an O vacancy near the interface of SiO2 on 4H-SiC(11-20), 4.0 Å into the amorphous SiO2 from interface 2, at a site bonded to 2 Si / HSE06 hybrid DFT (remark: one site in one model) / spin-only total magnetic moment of the supercell, charge state 0: 0.00 μ_B / shortest Si-Si distance across the vacancy in charge state 0: 2.46 Å